non-crystalline In–Ga–Zn oxide with [In]:[Ga]:[Zn] = 5:1:3, Zn atom (bonded to 4 O; 2.50 Å from the defect) at interstitial H (charge -1; as H on metal; nearest metals Zn at 1.7 Å, In at 1.7 Å, Zn at 2.5 Å, In at 3.1 Å and In at 3.3 Å) / HSE06 on r2SCAN geometries (remark: such values missed their lab check; a learned potential made the glass; usually not the lowest form at this charge) / ⁶⁷Zn NMR quadrupolar coupling parameter C_Q: 14.2 MHz
gas-phase dissociative ionization e⁻ + Te(iPr)2 → Te(iPr) + iPr⁺ + 2 e⁻ / B2GP-PLYP-D3(BJ)//ωB97X-D3(BJ) (remark: not checked against measurements; a structure keeps a stray imaginary mode) / thermochemical reaction threshold ΔE(0 K): 9.36 eV
beta-ZrF₄ (100), reaction Zr(acac)2* + F* + Sn(acac)2(g) → Zr(acac)3* + SnF(acac)(g) at a top Zr atom (originally bonded to 6 F), surface unit cell of 1.54 nm² / HSE06-D3(BJ)//r2SCAN+rVV10 (remark: not checked against measurements; a state may be metastable; crowded by its periodic images) / reaction energy of the ligand's uptake: 0.11 eV
bare NiAl(110), Ta atom (bonded to 5 F, and to Ni of the surface) of intact adsorbed TaF5, coverage 1.08 per nm² / r2SCAN ΔSCF on r2SCAN+rVV10 geometries (remark: not checked against measurements; less sure for a transition metal in a compound) / ΔBE(Ta 4f7/2) vs. Ta bonded to 5 F in gas-phase TaF₅, after adding the work function Φ of the adsorbate-free surface: -5.32 eV / initial-state contribution to ΔCEBE(Ta 4f7/2) w.r.t. Ta bonded to 5 F in an isolated TaF₅ molecule, with the work function φ of the adsorbate-free slab added: -1.05 eV / screening contribution ΔE_scr to the Ta 4f7/2 XPS shift from Ta with 5 F nearest neighbours in TaF₅ vapour, after adding the surface's pre-adsorption work function: -4.27 eV
slab model of the monoclinic ZrO₂ (1̄01) surface (P21/c, free-standing, 5 cation layers), zero adsorbate coverage / HSE06 on r2SCAN+rVV10 geometries (remark: not checked against measurements; the k-mesh can miss a band edge) / two-surface average ionization energy (IE): 7.36 eV / electron affinity χ (two-surface average): 2.03 eV / calculated band gap (counting any surface states): 5.33 eV
two-atom system of uncharged Si and Hg in free space, lowest state found, E(AB) − E(A) − E(B) / scalar-relativistic r2SCAN (remark: not checked against measurements) / interatomic potential at 1.2 Å: 54.28 eV / interatomic potential at 1.3 Å: 35.15 eV / interatomic potential at 1.4 Å: 22.78 eV / interatomic potential at 1.5 Å: 14.63 eV / interatomic potential at 1.6 Å: 9.204 eV / interatomic potential at 1.8 Å: 3.158 eV
In-site-doped In₂O₃ (Ia-3) with [Zr]/([Zr] + [In]) = 3.12% (9.5×10²⁰ cm⁻³), periodic neutral impurity centers of point group 2, first coordination shell of 6 O, pristine r2SCAN lattice vectors, non-SOC calculation / HSE06 on r2SCAN geometries (remark: this method missed its lab check; another form is close in energy, and other methods may prefer it) / calculated shift in bandgap energy from the undoped to the doped crystal (host-like band edges): 0.013 eV
the gas-phase dissociative electron attachment e⁻ + VCl3(SH) → VCl2(SH)⁻ + Cl / ωB97M-V//ωB97X-D3(BJ) (remark: not checked against measurements; unsure, as CCSD(T) disagrees) / thermochemical reaction threshold ΔE(0 K): 0.18 eV
adsorbate-free Rh(111) surface, ordered monolayer of the phosphonic acid C12H27O3P (R-PO(OH)2 → RPO3H* + ½ H2, R = dodecyl), areal density 3.22 nm⁻², 1-molecule supercell / optB88-vdW on rev-vdW-DF2 geometries (remark: not checked against measurements) / ΔE_rxn per molecule (vs uncoated surface + gas, negative if favourable): -2.87 eV
two-atom system of uncharged Be and Pt in free space, lowest electronic state found, unrestricted calculation / scalar-relativistic PBE0 (remark: unlike r2SCAN's) / N↑ − N↓ at 0.25 Å separation: 0.00
InN (P6₃mc), I3 stacking fault, also called T2, on the (0001) plane / HSE06 on r2SCAN geometries (remark: not checked against measurements) / planar fault energy: 101 mJ/m²
La₃Pt₂ (R3̄), relaxed using the r2SCAN functional / HSE06 + Boltzmann transport with a constant relaxation time (remark: the same calculation in r2SCAN missed its lab check on Hall coefficients for a constant mean free path; the mean Hall coefficient's sign depends on the scattering that is assumed) / initial slope dρ_H/dB of the ordinary Hall resistivity for B ∥ a at 295 K (negative if electron-like): -5.06 ×10⁻¹⁰ m³/C / ordinary Hall coefficient R0 in the low-field limit (T = 295 K, H ∥ c, negative for electrons): 2.50 ×10⁻¹⁰ m³/C / 295 K ordinary Hall coeff. (low field, avg. over directions, − for electrons, + for holes): -2.54 ×10⁻¹⁰ m³/C